According to r2SCAN+SOC, monoclinic AgNb$_{2}$PS$_{10}$ (C2/c, monoclinic) has a valence-band spin splitting of 0.00 meV, a coefficient α of the SOC-induced valence-band spin splitting of 0.00 eV Å, a conduction-electron spin splitting of 0.00 meV and a spin-splitting strength α in the conduction band of 0.00 eV Å.

At the r2SCAN+SOC level, orthorhombic AlOF (Pmmn, orthorhombic) shows a valence-band spin splitting of 0.00 meV, a coefficient α of the SOC-induced valence-band spin splitting of 0.00 eV Å, a conduction-electron spin splitting of 0.00 meV and a spin-splitting strength α in the conduction band of 0.00 eV Å.

At the r2SCAN+SOC level, monoclinic SrPt$_{4}$As$_{6}$ (C2/c, monoclinic) shows a valence-band spin splitting of 0.00 meV, a coefficient α of the SOC-induced valence-band spin splitting of 0.00 eV Å, a conduction-electron spin splitting of 0.00 meV and a spin-splitting strength α in the conduction band of 0.00 eV Å.

At the r2SCAN+SOC level, La2Se3 (R-3c) shows a valence-band spin splitting of 0.00 meV, a coefficient α of the SOC-induced valence-band spin splitting of 0.00 eV Å, a conduction-electron spin splitting of 0.00 meV and a spin-splitting strength α in the conduction band of 0.00 eV Å.